First-principles data

[r²SCAN+rVV10] RbYSe2 in R-3m: crystallographic density Dx = 4.57 g/cm3, energy above the convex hull of competing phases = -173 meV per atom, E_coh = 4.69 eV per atom
[r²SCAN+U] Sr2Co2O5 in C2: total magnetic moment per atom = 0.00 μB per atom
[r²SCAN+U] Na2MnScO3F in R3m: ΔEf = -2.81 eV per atom
[DFT-HSE06] KCaBi in P-62m: calculated band gap = 0.61 eV